- HfZrTaS6 [Cm], sheet, 2 layers: PBE+D3(BJ) average DOS within approximately ±0.2 eV of the Fermi level 0.312 states/eV per atom
- trigonal ordered W0.5Mo0.5N [P3m1, no. 156]: PBEsol average DOS within approximately ±0.2 eV of the Fermi level 0.643 states/eV per atom, avg. Fermi velocity vF 3.738 10⁵ m/s, GH 77.42 GPa, Young's modulus (Voigt–Reuss–Hill average) 213.9 GPa, elastic stiffness constant C11 373.8 GPa, elastic stiffness constant C12 208.5 GPa
- trigonal Ti2C [R-3m, no. 166]: PBE+rVV10L average DOS within approximately ±0.2 eV of the Fermi level 0.616 states/eV per atom, avg. Fermi velocity vF 2.936 10⁵ m/s
- tetragonal N1 V2 [I41/amd, no. 141]: vdW-DF2 average DOS within approximately ±0.2 eV of the Fermi level 0.637 states/eV per atom
- monoclinic Hf1 S2 Se2 Ti1 [Pm, no. 6], 2D sheet, N = 2 layers: PBE (remark: doubtful) average DOS within approximately ±0.2 eV of the Fermi level 0.095 states/eV per atom
- B20 MnSi: LDA average DOS within approximately ±0.2 eV of the Fermi level 0.830 states/eV per atom, near-EF spin polarization -18.21 %, highest spin magnetic moment among all atomic sites 0.833 μ_B; vs lab value: ordered moment 0.4 μB (cubic B20, for Mn, helimagnetic ordered state)
- hexagonal Rb3As(0001) surface, 16.3 Å thick layer: LDA (remark: doubtful) average DOS within approximately ±0.2 eV of the Fermi level 0.164 states/eV per atom
- rhombohedral Re1 Ru1(10-10) surface [R-3m, no. 166], 6.3 Å thick layer: PBEsol average DOS within approximately ±0.2 eV of the Fermi level 1.003 states/eV per atom
- orthorhombic Ti1 W1 [Cmmm, no. 65]: PBEsol average DOS within approximately ±0.2 eV of the Fermi level 1.345 states/eV per atom, avg. Fermi velocity vF 4.155 10⁵ m/s
- tetragonal As2 Ca1 Co1 Fe1(100) surface [I-4m2, no. 119], 5.8 Å thick layer: PW91 (remark: doubtful: the cell's symmetry or starting geometry may have kept it from a lower structure) average DOS within approximately ±0.2 eV of the Fermi level 0.941 states/eV per atom
- rhombohedral Sc2 Se1 Te2 [R-3m, no. 166], 2D sheet, N = 2 layers: LDA (VWN) average DOS within approximately ±0.2 eV of the Fermi level 0.128 states/eV per atom
- AlB2-type CaGa2 [P6/mmm], (11-20) surface, 4.3 Å film: r2SCAN average DOS within approximately ±0.2 eV of the Fermi level 0.750 states/eV per atom
- tetragonal B2 Hf1 Ta1(110) surface [P4/mmm, no. 123], 9.3 Å thick layer: r2SCAN average DOS within approximately ±0.2 eV of the Fermi level 0.541 states/eV per atom
- face-centered cubic Mg(311) surface, 5.4 Å thick layer: r2SCAN+D4 (remark: doubtful) average DOS within approximately ±0.2 eV of the Fermi level 0.679 states/eV per atom
- Ni [Fm-3m], (110) surface, 14.7 Å film: LDA average DOS within approximately ±0.2 eV of the Fermi level 1.829 states/eV per atom, near-EF spin polarization -80.41 %, highest spin magnetic moment among all atomic sites 0.735 μ_B
- tetragonal Cu1 O2 Sn1(100) surface [P4/nmm, no. 129], 3.8 Å thick layer: PBE average DOS within approximately ±0.2 eV of the Fermi level 0.214 states/eV per atom
- In, (001)-oriented slab, ca. 13 Å thick, outermost indium exchanged for silver: PBE (remark: doubtful) average DOS within approximately ±0.2 eV of the Fermi level 0.350 states/eV per atom
- Na3Pb2 [C2/m], (110) surface, 10.1 Å film: LDA (remark: doubtful) average DOS within approximately ±0.2 eV of the Fermi level 0.425 states/eV per atom
- C54 TiGe2 [Fddd], (100) surface, 3.7 Å film: r2SCAN average DOS within approximately ±0.2 eV of the Fermi level 0.564 states/eV per atom
- tetragonal Lu1 Sb1 Zr1(100) surface [I4/mmm, no. 139], 4.3 Å thick layer: r2SCAN average DOS within approximately ±0.2 eV of the Fermi level 1.444 states/eV per atom
- cubic Co2 Hg1 Ti1 [Fm-3m, no. 225]: r2SCAN (remark: doubtful) average DOS within approximately ±0.2 eV of the Fermi level 0.340 states/eV per atom
- ScV2N2Br [P-6m2], (11-20) surface, 6.2 Å film: PBE average DOS within approximately ±0.2 eV of the Fermi level 0.714 states/eV per atom
- LiC12 [P6/mmm], sheet, 1 layer: PBE+D4 average DOS within approximately ±0.2 eV of the Fermi level 0.161 states/eV per atom
- ZrTiN2 [P4/mmm], (110) surface, 8.8 Å film: PBEsol average DOS within approximately ±0.2 eV of the Fermi level 0.482 states/eV per atom